DFT results

At the DFT-r2SCAN level, InGaAlP₃ in Cm (-1.6% isotropic strain within the (100) plane) shows a mh* (harmonic average over directions) of 0.297 mₑ, a strain energy per atom of 6.220 meV atom⁻¹ and an average in-plane stress (tensile positive) of -2.812 GPa.